Calculated properties

HfZrTiN3 (Imm2) / PBE / density of electronic states g(E) within roughly 0.2 eV on either side of the Fermi level 0.399 states/eV per atom
NbWSe4 (Cm) / PBE+D3(BJ) / density of electronic states g(E) within roughly 0.2 eV on either side of the Fermi level 0.497 states/eV per atom
lautite (CuAsS) (Pnma), (001) surface, 5.4 Å film / LDA / density of electronic states g(E) within roughly 0.2 eV on either side of the Fermi level 0.258 states/eV per atom
NiFe (P-6m2) / LDA / density of electronic states g(E) within roughly 0.2 eV on either side of the Fermi level 1.172 states/eV per atom / mean Fermi speed 2.843 10⁵ m/s / spin polarization near EF -22.77 % / largest on-site spin moment 2.137 Bohr magnetons; vs experiment: Fe0.5Ni0.5 (alloy, Fm-3m): ordered moment = 2.54 μB (single crystal, for Fe, 300 K, disordered, neutron scattering)
VPt3 (Pm-3m) / PBEsol / density of electronic states g(E) within roughly 0.2 eV on either side of the Fermi level 1.070 states/eV per atom / spin polarization near EF 73.10 % / largest on-site spin moment 1.377 Bohr magnetons; vs experiment: VPt3 (phase not stated): ordered moment = 1 μB (for V, 1.7 K, atomically ordered)
RhWO2S2(010) surface (Cmmm), 4.0 Å film / PBEsol / density of electronic states g(E) within roughly 0.2 eV on either side of the Fermi level 1.475 states/eV per atom
AuAl, (001)-cut slab, about 12 Å thick, with Sn for the outermost Al / WC / density of electronic states g(E) within roughly 0.2 eV on either side of the Fermi level 0.374 states/eV per atom
CrFeCoSi (F-43m), (110) surface, 8.0 Å film / revPBE (remark: doubtful) / density of electronic states g(E) within roughly 0.2 eV on either side of the Fermi level 0.898 states/eV per atom / spin polarization near EF 6.29 % / largest on-site spin moment 2.577 Bohr magnetons